Calculations on the (001) surface of CrB-type SrSi in Cmcm (6.1 Å film) with DFT (PBEsol) yield an E$_{vac}$ − E$_{F}$ of 2.4 eV.

Calculations on a (11$\bar{2}$0) slab of CuPt-ordered InSb$_{0.5}$As$_{0.5}$ (9.1 Å thin film) with DFT (PBE) yield an electron affinity (EA) of 4.1 eV.

With PBEsol+D3(BJ), we obtain for a (0 0 1) slab of ordered Ge$_{0.5}$Si$_{0.5}$O$_{2}$ in P2$_{1}$ (7.1 Å thin film) an IP of 7.9 eV.

With DFT (PBEsol), we obtain for MgPbCSe in R3m a calculated electronic band gap of 0.0 eV.